| Compound | Symmetry | Case | Method | Remark | Result |
|---|---|---|---|---|---|
| Ti2TaGe2 | P4/mbm | (100) surface, 6.8 Å film | DFT (PBEsol) | - | density of states within about 0.2 eV of the Fermi level 1.045 states/eV per atom |
| KAgF3 | Pnma | (001) surface, 12.0 Å film | DFT-LDA | - | density of states within about 0.2 eV of the Fermi level 0.237 states/eV per atom |
| Hf2Ti2VSe10 | C2/m | sheet, 1 layer | r2SCAN+D3(BJ)-ATM | - | density of states within about 0.2 eV of the Fermi level 0.253 states/eV per atom; spin polarisation near the Fermi level 62.54 %; largest spin moment on one atom 1.448 μB |
| intermetallic Ti2Nb(001) slab | #139 | 13.1-Å-thick slab | mTASK | - | density of states within about 0.2 eV of the Fermi level 1.585 states/eV per atom |
| indium germanide (In5Ge) | - | (010) film, around 8 angstroms thick, outermost indium swapped out for tin | r2SCAN meta-GGA | doubtful | density of states within about 0.2 eV of the Fermi level 0.538 states/eV per atom |
| intermetallic ZrMnPt2(100) slab | #119 | 3.9-Å-thick slab | DFT (PBEsol) | - | density of states within about 0.2 eV of the Fermi level 1.003 states/eV per atom; spin polarisation near the Fermi level -36.35 %; largest spin moment on one atom 4.153 μB |
| intermetallic FePt4Zn | #123 | - | HSE03 | - | density of states within about 0.2 eV of the Fermi level 0.406 states/eV per atom; spin polarisation near the Fermi level -28.54 %; largest spin moment on one atom 3.575 μB |
| intermetallic Ta4Rh5(100) slab | #139 | 16.8-Å-thick slab | r2SCAN meta-GGA | - | density of states within about 0.2 eV of the Fermi level 0.774 states/eV per atom |
| BiTeSe4 | #2 | sheet, 2-layer-thick film | r2SCAN-L | doubtful: the cells may differ in a second way, such as a distortion that only some of them made, so their differences needn't come from the stated change | density of states within about 0.2 eV of the Fermi level 0.522 states/eV per atom |
| Nb8Pt | I4/mmm | (110) surface, 13.7 Å film | DFT (PBEsol) | - | density of states within about 0.2 eV of the Fermi level 1.056 states/eV per atom |
| Sc5AsTe5 | C2/m | (100) surface, 12.0 Å film | HSE06 hybrid DFT | - | density of states within about 0.2 eV of the Fermi level 0.512 states/eV per atom |
| Ta4Nb5 | I4/mmm | (100) surface, 4.9 Å film | HSE06 hybrid DFT | doubtful | density of states within about 0.2 eV of the Fermi level 0.523 states/eV per atom |
| Pt | Fm-3m | (311) surface, 3.5 Å film | HSE06 hybrid DFT | - | density of states within about 0.2 eV of the Fermi level 1.178 states/eV per atom |
| NbRuNiAl | F-43m | (110) surface, 4.3 Å film | BLYP | - | density of states within about 0.2 eV of the Fermi level 1.141 states/eV per atom |
| intermetallic BaSrAl2 | #63 | - | HSE06 hybrid DFT | - | density of states within about 0.2 eV of the Fermi level 0.343 states/eV per atom |
| titanium zirconium tantalum selenide (TiZrTaSe6) | #146 | sheet, 2-layer-thick film | MGGAC | - | density of states within about 0.2 eV of the Fermi level 0.445 states/eV per atom |